- SnInS2Br [#11]: r²SCAN+rVV10 CBM effective mass 0.46 m_0
- CaMg5Se6 [#12]: N12 (remark: doubtful) CBM effective mass 0.15 m_0
- HfSnS4 [#15]: r²SCAN+rVV10 CBM effective mass 0.60 m_0
- MgZn2HgSe2Te2 [#6]: DFT-PBEsol CBM effective mass 0.06 m_0
- Hg2SiGeO6 [#148]: TM CBM effective mass 0.16 m_0
- Ba4SiGe3N8 [#81]: DFT-r2SCAN CBM effective mass 0.97 m_0
- CuBiO2 [#12]: DFT-PBEsol CBM effective mass 0.32 m_0
- BaGa2Se4 [#66]: r²SCAN+D3(BJ) CBM effective mass 0.37 m_0
- BaBi2F12 [#2], isolated sheet, 1L: r²SCAN+D3(BJ) CBM effective mass 1.28 m_0
- Mg4Ga2BiSbN8 [Pm]: DFT-PBEsol (remark: doubtful: the gap is so narrow that the bands may be inverted) CBM effective mass 0.09 m_0
- Mg2ZrTiNi4Bi4 [#82]: DFT-PBEsol (remark: doubtful: the gap is so narrow that the bands may be inverted) CBM effective mass 1.02 m_0
- AlSiTe [#166], isolated sheet, 1L: r²SCAN+rVV10 CBM effective mass 0.30 m_0
- Cu4MoWSe8 [#119]: r²SCAN+rVV10 CBM effective mass 1.00 m_0
- Cu2InAlTe4 [#121]: DFT (LDA) (remark: doubtful) CBM effective mass 0.05 m_0
- In7GaSe5S3 [#6]: r²SCAN+rVV10 CBM effective mass 0.15 m_0
- K2HgTe2 [#12]: DFT-r2SCAN CBM effective mass 0.32 m_0
- YInN2 [#47]: DFT-r2SCAN CBM effective mass 0.18 m_0
- CsRbPb2Br6 [#123]: DFT-r2SCAN CBM effective mass 0.22 m_0
- CdBr2 [R-3m], sheet, 3 layers: HSE12s CBM effective mass 0.30 m_0
- In6P4SbAs [#21]: mTASK CBM effective mass 0.08 m_0
- Sb2SSeI2 [#6], isolated sheet, 1L: HISS+SOC CBM effective mass 0.36 m_0
- KSbSSe [#8]: DFT-PBEsol CBM effective mass 0.21 m_0
- LaYO2Te [I4mm]: DFT-r2SCAN CBM effective mass 4.31 m_0
- Cd2SiGeP3As [#1]: M11-L CBM effective mass 0.12 m_0
- Mo2OsTe4 [#2]: DFT-HSE06 CBM effective mass 0.77 m_0
- PdSnS [P213]: DFT-r2SCAN (remark: doubtful: the gap is so narrow that the bands may be inverted) CBM effective mass 1.17 m_0
- InSeO3F [#2]: DFT-PBEsol CBM effective mass 0.70 m_0
- SrCuInSe3 [#11]: rMS-RPBEl CBM effective mass 0.16 m_0
- Cd2Zn3S2Se3 [Imm2]: BEEF-vdW CBM effective mass 0.11 m_0
- Ta2VO6 [#12]: DFT-PBEsol (remark: doubtful: the gap is so narrow that the bands may be inverted) CBM effective mass 1.14 m_0
- Ba4Si3GeN8 [P-4]: DFT-PBEsol CBM effective mass 1.17 m_0
- InGaSe2 [Pmma]: DFT (LDA) CBM effective mass 0.09 m_0